Calculated properties

| Compound | Symmetry | Case | Method | Mean atomic volume [Å3/atom] |
|---|---|---|---|---|
| ordered Sr0.5Ca0.5Y2O4 | F-43m | (001) biaxial strain, ε = -2.4% | PET-MAD-S 1.6 (machine-learned potential) | 16.0 |
| La4BiSbS4 | P4/mmm | - | DFT-PBEsol | 29.5 |
| HgMnSeTe | P3m1 | - | SOGGA | 29.1 |
| CsMg3ZnPAs2 | Pmm2 | -1.5% biaxial strain in the (010) plane | DFT-r2SCAN | 24.7 |
| SrO4 | C2/c | - | OFR2 | 12.2 |
| Zr3Ti2VNi2 | C2 | - | DFT-PBEsol | 16.2 |
| Sc5RhZn4 | P4/mmm | - | SevenNet-l3i5 (machine-learned potential) | 18.4 |
| ordered Mn8Sn0.5Ge0.5 | C2/m | - | PET-OMat-S (machine-learned potential) | 11.5 |
| Sr2LaTaO6 | R-3 | - | DFT-PBEsol | 15.1 |
| Ta3NiO8 | Cm | - | r2SCAN+rVV10 | 12.9 |
| NaAg2GeSi | I4mm | - | DFT-PBEsol | 19.4 |
| HfZr2O | C2 | at 3 GPa | DFT-r2SCAN | 17.3 |